First-principles data

a-InGaZnO₄ obtained at a quenching rate of 3 K ps⁻¹, H atom (neighbours Zn at 1.83 Å (which has 4 O); nearest O at 2.16 and 2.39 Å) with the most spin in its sphere at interstitial H (charge 0; as H on metal; nearest metals Zn at 1.8 Å, Ga at 2.2 Å, Zn at 2.4 Å, Zn at 2.6 Å and Ga at 2.7 Å) by r2SCAN (remark: a learned potential made the glass; this form is never the stable one in HSE06) => isotropic ¹H hyperfine coupling 991 MHz, principal ¹H hyperfine value (smallest in size) 987 MHz, principal ¹H hyperfine value (middle in size) 991 MHz, principal ¹H hyperfine value (largest in size) 995 MHz